Simulation summary

Within MACE-MPA-0 (machine-learned potential), In3Ga2P2As3 [C2, #5] is found to have a volume of 26.0 Å3/atom.